single Sb adatom on α-cristobalite SiO2(101) with 4.9 single silanols per nm², unreacted with the surface by PBEsol (remark: the same calculation in r2SCAN+rVV10 missed its lab check) -> binding energy against the free atom (positive if bound) 0.04 eV
parallel bilayer of WSi2N4 sliding from AbBcBbA BcCaCcB to AbBcBbA CaAbAaC stacking, sites lettered from the bottom, anions in capitals by optB86b-vdW (remark: the same calculation in r2SCAN+rVV10 missed its lab check; sensitive to the choice of valence shells) -> width of a shear domain wall (Frenkel-Kontorova model) 7.40 nm
hydroxylated monoclinic ZrO2(-111), with 4.5 bridging OH per nm², surface O atom (bonded to H and Zr, and to Si of the adsorbate; donating an H bond to Cl; 0.4 Å above the adsorbate-free surface's top heavy atom) beside reacted Si(nPr)Cl3 (split into C3H7Cl2Si (on O and Zr) and Cl (on Zr)), coverage 0.75 per nm² by r2SCAN ΔSCF on r2SCAN+rVV10 geometries (remark: its lab check passed, but had no case like this; other products may be lower) -> core-level O 1s binding energy (from the vacuum level of the adsorbate-free surface, calibrated to one measured line) 537.14 eV, core-level O 1s binding-energy shift (relative to the substrate's own line) 2.48 eV, initial-state part of the O 1s shift (relative to the substrate's own line) 1.38 eV, final-state (screening) part of the O 1s shift (relative to the substrate's own line) 1.10 eV
IGZO [R3m, #160], Sn on the In site (Sn_{In}), ordered model, charge +1, no free-carrier scattering, 1e20 defects/cm³, 300 K, relaxation-time approximation by HSE06 (partly with r2SCAN force constants) + T-matrix and Boltzmann transport (remark: the same calculation in r2SCAN missed its lab check on dopants that give free carriers; the defect's scattering is probably a little low; the real, disordered material conducts heat much less well) -> phonon frequency (below which 50% of the heat is carried) 1.8 THz, phonon mean free path (below which 50% of the heat is carried) 180 nm
nickel monoaluminide [Pm-3m, #221], P interstitial defect (P_{i}), most stable site, P taken from P2 gas by r2SCAN+rVV10 on rescaled r2SCAN geometries (remark: not checked against measurements) -> solution energy (without zero-point energy) 3.21 eV, solution energy (with zero-point energy from r2SCAN) 3.25 eV
single Ir atom on free-standing graphene with a six-atom vacancy (one ring removed) whose 6 edge atoms are each terminated by one H by RPBE on r2SCAN+rVV10 geometries (remark: not checked against measurements; a trap on the path costs more to leave; leaving the opening costs more) -> barrier to pass through the sheet from where it lands 0.41 eV
the gas-phase reaction MoOF4 + cyclo[OSiH2OSiH2OSiH2OSiH2] → MoO(OSiH2OSiH2OSiH2OSiH2F)F3, second reactant: a molecular model of a siloxane ring of four Si; surface modeled: silica by transition-state theory with Eckart tunneling on PBE0-D3(BJ)//ωB97X-D3(BJ) (ωB97X-V for some structures) (remark: not checked against measurements) -> log10 of the rate constant in cm³ molecule⁻¹ s⁻¹ (100 °C, high-pressure limit) -19.0, log10 of the rate constant in cm³ molecule⁻¹ s⁻¹ (200 °C, high-pressure limit) -18.2, log10 of the rate constant in cm³ molecule⁻¹ s⁻¹ (300 °C, high-pressure limit) -17.6, log10 of the rate constant in cm³ molecule⁻¹ s⁻¹ (400 °C, high-pressure limit) -17.2
Mo(110), with half a layer of O in threefold hollows (2×1), C atom (in C4H9S; bonded to 2 H, C and S) of reacted BuSH (split into C4H9S (on Mo) and H (on Mo)), coverage 0.89 per nm² by r2SCAN on r2SCAN+rVV10 geometries (remark: other products may be lower) -> Bader charge of C (ground state) -0.10 e, Bader charge of C (with the core hole, counting its charge) -1.06 e, adsorbate's gain of Bader electrons with the core hole (which overstates the charge transfer) 0.68